DFT results

At the r2SCAN+U level, Sr<sub>2</sub>La<sub>2</sub>Ni<sub>2</sub>O<sub>7</sub> (#12) shows a largest atomic magnetic moment of 1.52 Bohr magnetons, a magnetic polarization J of 0.00 T and an energy of the lowest non-ferromagnetic order relative to the ferromagnetic state of -104 meV per magnetic atom. At the r2SCAN+U level, VCO<sub>3</sub> (#167) shows a largest atomic magnetic moment of 2.30 Bohr magnetons, a magnetic polarization J of 0.71 T and an energy of the lowest non-ferromagnetic order relative to the ferromagnetic state of 0.8 meV per magnetic atom. At the r²SCAN level, Mn<sub>3</sub>PtBe (#107) (remark: the magnetic order is undecided) shows a largest atomic magnetic moment of 3.85 Bohr magnetons, a magnetic polarization J of 0.00 T, a spin polarization ratio at the Fermi energy (absolute value) of 0.0 % and an energy of the lowest non-ferromagnetic order relative to the ferromagnetic state of -77 meV per magnetic atom. According to r2SCAN+U, Co<sub>2</sub>TeO<sub>6</sub> (#149) has a largest atomic magnetic moment of 2.62 Bohr magnetons, a magnetic polarization J of 0.50 T and an energy of the lowest non-ferromagnetic order relative to the ferromagnetic state of 8 meV per magnetic atom. At the r2SCAN+rVV10 level, K<sub>2</sub>CuO<sub>2</sub> (#65) shows a largest atomic magnetic moment of 0.59 Bohr magnetons, a magnetic polarization J of 0.00 T and an energy of the lowest non-ferromagnetic order relative to the ferromagnetic state of -10 meV per magnetic atom. At the PBE level, Eu<sub>2</sub>Zn<sub>2</sub>As<sub>3</sub> (#12) shows a largest atomic magnetic moment of 6.76 Bohr magnetons, a magnetic polarization J of 1.00 T, a spin polarization ratio at the Fermi energy (absolute value) of 58 % and an energy of the lowest non-ferromagnetic order relative to the ferromagnetic state of 5 meV per magnetic atom. According to r2SCAN+rVV10, KCuRu2O6 (C2/m) has a largest atomic magnetic moment of 0.63 Bohr magnetons, a magnetic polarization J of 0.00 T, a spin polarization ratio at the Fermi energy (absolute value) of 0.0 % and an energy of the lowest non-ferromagnetic order relative to the ferromagnetic state of -9 meV per magnetic atom. At the r2SCAN+rVV10 level, CaYbAs (#139) (remark: the magnetic order is undecided) shows a largest atomic magnetic moment of 0.07 Bohr magnetons, a magnetic polarization J of 0.01 T, a spin polarization ratio at the Fermi energy (absolute value) of 67 % and an energy of the lowest non-ferromagnetic order relative to the ferromagnetic state of 0.0 meV per magnetic atom.